According to HSE06 on r²SCAN+rVV10 geometries, a free-standing (101) film of 8 cation layers cut from monoclinic (P21/c) HfO2 (bare) (remark: not checked against measurements; the k-mesh can miss a band edge) has a χ (bulk CBM, two-surface average) of 1.31 eV.
According to r²SCAN+rVV10, an M-phase (P21/c) ZrO₂ (110) film with 8 layers of metal ions and vacuum on both sides (surface excess of 3 O per 39 Å² on each side, as peroxo species) (remark: not checked against measurements; the k-mesh can miss a band edge) has a χ (bulk CBM, two-surface average) of 3.74 eV.